Calculated properties

Compound; Theory; Remark; E_c − E_F at the interface [eV]; E_F − E_v at the interface [eV]
hexagonal Mo₂GaC(0001) contact on orthorhombic InGaN₂(100) [wurtzite (11-20)]; r2SCAN+rVV10 with HSE06 band edges; this method failed a lab check: a barrier's change between two metals on one substrate; -0.153; 1.75